Zn4Mn2As2Te3 (space group I-4m2, tetragonal)
functional: r2SCAN+rVV10
E_form: -0.43 eV atom⁻¹